Calculated properties

According to BLYP, LaPtSiGe in Amm2 (remark: doubtful: it includes the strain energy of another functional's geometry) has a ΔE_f of -0.80 eV atom⁻¹.
At the r2SCAN+rVV10 level, a neutral vacant S site (site 3 of 4) in Cd₄ZnS₄Te in Imm2 (30 atoms/cell) shows a theoretical widest DOS gap near the Fermi level E_F of 1.206 eV and a theoretical gap between the highest occupied and lowest unoccupied levels of 1.206 eV.
At the HISS level, the (101̄0) facet of CuS₂ in R3̄m (8.4 Å thick) (remark: doubtful: the cells may differ in a second way, such as a distortion that only some of them made, so their differences needn't come from the stated change) shows an E_vac − E_F of 6.01 eV.
At the r2SCAN meta-GGA level, CaIr₄Si₂ in P4₂/mnm shows a N(E) within ~0.4 eV of E_F of 0.599 states/eV per atom.
According to r2SCAN meta-GGA, AuSn in Pnma has a ΔE_f of -0.10 eV atom⁻¹. In experiments on AuSn (nickel arsenide structure, P63/mmc), the formation enthalpy is -31 kJ/mol.
According to r2SCAN+SOC, the (101) facet of Ta₃WMo₂ in P4/mmm (6.1 Å thick) has an E_vac − E_F of 3.86 eV.
According to DFT (PBEsol), the (101̄0) facet of TaFeB in P6̄2m (5.1 Å thick) has a magnetic moment per atom of 0.23 μ_B/atom.
At the r2SCAN meta-GGA level, BaPtTe in Cmcm shows a Hill-averaged shear modulus G_H of 27.65 GPa, a Hill-averaged Young's modulus of 72.28 GPa, a VRH Poisson's ratio of 0.307, a longitudinal sound velocity v_l (polycrystalline) of 3.376 km/s, a shear sound speed (polycrystalline) of 1.781 km/s and a θ_D from elastic constants of 192.5 K.
At the DFT (PBEsol) level, the (11-20) surface of FeCoNi3 in R3m (4.9 Å film) shows a surface formation energy of 2.74 J/m².
According to DFT (PBEsol), the (0001) surface of Nb3W4 in R-3m (12.9 Å film) has a surface formation energy of 3.29 J/m².
According to rVV10, As in P2₁/c has a Hill-averaged shear modulus G_H of 13.60 GPa, a Hill-averaged Young's modulus of 35.58 GPa and a VRH Poisson's ratio of 0.308. In the lab, As (R-3m) shows a Young's modulus of 39.8 GPa.
According to r2SCAN meta-GGA, the (110) facet of Fe₅Pt₄Ni in Pmmm (8.6 Å thick) (remark: doubtful: it includes the strain energy of another functional's geometry) has a surface formation energy of 1.90 J/m².
At the HSE06 hybrid DFT level, Zn replacing Cd in MgCdHg₂S₄ in I4̄2m (sublattice concentration 1/8) shows a theoretical widest DOS gap near the Fermi level E_F of 1.762 eV and a theoretical gap between the highest occupied and lowest unoccupied levels of 1.762 eV.
According to MACE-MPA-0 (machine-learned potential), the (100) facet of MgPtIn in I4mm (12.1 Å thick) has a surface formation energy of 1.02 J/m².
According to DFT (PBEsol), the (100) facet of Ti₆CN₂O₃ in C2/m (12.8 Å thick) has a N(E) within ~0.2 eV of E_F of 0.453 states/eV per atom.
According to rev-vdW-DF2, Ca replacing K in KSrSb in P6₃/mmc (sublattice concentration 1/16) has a theoretical widest DOS gap near the Fermi level E_F of 0.237 eV and a theoretical gap between the highest occupied and lowest unoccupied levels of 0.000 eV.
At the HISS level, the (001) facet of Cr₄AlTe₈ in F4̄3m (16.6 Å thick) shows a largest local magnetic moment (spin contribution) of 3.527 Bohr magnetons.
According to GAM, the (110) facet of ZrPtZnIn in F4̄3m (9.3 Å thick) (remark: doubtful) has a N(E) within ~0.2 eV of E_F of 0.281 states/eV per atom.
According to vdW-DF, the (100) facet of Co₂AgCu in I4/mmm (8.9 Å thick) (remark: doubtful) has a N(E) within ~0.2 eV of E_F of 1.194 states/eV per atom and a spin polarisation near the Fermi level of -77.51 %.
At the rVV10 level, a two-dimensional crystal of UO₂Br in Cmcm (1 monolayer) shows a largest local magnetic moment (spin contribution) of 0.861 Bohr magnetons.
At the PBEsol+DMFT level, Cl substituting for Br (site 1 of 3) in MoBr4 in C2/m (1 in 24) (remark: doubtful: the cells may differ in a second way, such as a distortion that only some of them made, so their differences needn't come from the stated change) shows a maximum long-time d-shell magnetic moment in the paramagnetic phase of 0.883 Bohr magnetons and a largest instantaneous d-shell magnetic moment of 1.905 Bohr magnetons.
According to optB88-vdW, the (110) surface of AgInSn2 in P4/mmm (4.7 Å film) has a N(E) within ~0.2 eV of E_F of 0.602 states/eV per atom.
At the DFT-LDA level, Pd replacing In in hexagonal InGaO₃ (sublattice concentration 1/8) shows a net spin magnetic moment per cell of 0.959 Bohr magnetons and a largest local magnetic moment (spin contribution) of 0.523 Bohr magnetons.
At the r2SCAN+rVV10 level, the (110) surface of TaV2Fe3 in P4/mmm (9.9 Å film) shows a N(E) within ~0.2 eV of E_F of 0.679 states/eV per atom.